When the fluorinated (-111) facet of m-HfO2 (θ_F = 18.3 nm⁻²) is calculated with PBEsol ΔSCF on r2SCAN+rVV10 geometries (remark: its lab check passed, but had no case like this; the surface is metastable, as it has a lower form; its calibration, in a metal, may not carry over), the bulk-like Hf 4f7/2 binding energy at about 5 Å depth (vacuum-level reference, calibrated using one measured line) is 23.30 eV.